| Compound | Space group | System | Functional | Remark | Result |
|---|---|---|---|---|---|
| (010) Br$_{3}$CsK$_{2}$ surface | Immm, orthorhombic | 6.9 Å film | r2SCAN | - | ionization energy 6.03 eV |
| GaGe$_{3}$Ti$_{2}$ | - | (010)-oriented film, about 11 Å thick (on the ordered crystal's own axes) | r2SCAN | - | theoretical band gap 0.00 eV |
| (100) Ag$_{2}$CaZn$_{2}$ surface | I4/mmm, tetragonal | 8.3 Å film | r2SCAN | - | surface energy 0.90 J/m2 |
| F$_{6}$RhY | R$\bar{3}$, rhombohedral | neutral Rh-site vacancy, 32-atom cell | r2SCAN | - | theoretical widest gap near the Fermi level 1.750 eV; theoretical gap between filled and empty levels 0.522 eV |
| Al$_{3}$Ni$_{4}$Zn | P4/mmm, tetragonal | Pb substitutional on Al (site 1 of 2), 1 in 12 | HSE06 | - | density of states within about 0.4 eV of the Fermi level 0.296 states/eV per atom |
| RbIn5S8 | C2/m | Cl substituting for S (site 4 of 4), 1 in 16 | HSE06 | doubtful: it includes the strain energy of another functional's geometry | substitution energy 0.28 eV |
| CGaZr$_{2}$ | R$\bar{3}$m, rhombohedral | - | r2SCAN | - | density of states within about 0.4 eV of the Fermi level 0.329 states/eV per atom |
| MoRu$_{3}$Ti$_{4}$ | P4/mmm, tetragonal | Hf substitutional on Ti (next to 8 Ru), 1 in 16 | r2SCAN | - | lattice constant a 3.088 Å; lattice constant c 12.50 Å; mean distance from the doped site to its 8 nearest neighbours 2.706 Å; change in volume per atom 1.091 % |
| CaMgP$_{2}$SeTe$_{5}$ | P1, triclinic | - | LDA | doubtful: it includes the strain energy of another functional's geometry | energy of mixing from CaMgP2Se6 and CaMgP2Te6 in the R3 structure 4.748 meV/atom |
| AgGd$_{2}$Zn | P4/mmm, tetragonal | - | HISS | - | net moment 3.76 μB/atom |
| (100) LaMnP$_{2}$Ru surface | I$\bar{4}$m2, tetragonal | 4.0 Å film | r2SCAN | - | net moment 0.40 μB/atom |
| (001) Hf$_{2}$Sb surface | I4/mmm, tetragonal | 9.4 Å film | PET-OMat-S (machine-learned potential) | - | surface energy 1.95 J/m2 |
| NOY$_{2}$ | R$\bar{3}$m, rhombohedral | As substitutional on N, 1 in 7 | HSE06 | - | substitution energy 2.95 eV |
| TiTaMoAl | P4mm | (110) surface, 9.2 Å film | GAM | doubtful: it includes the strain energy of another functional's geometry | surface energy 2.81 J/m2 |
| NbTaZn$_{2}$ | P4mm, tetragonal | - | PBEsol | - | theoretical band gap 0.00 eV |
| Sn$_{2}$Sr$_{5}$ | - | (001)-oriented film, about 8 Å thick, with Pb for the outermost Sn | PBEsol | - | electron affinity 2.99 eV |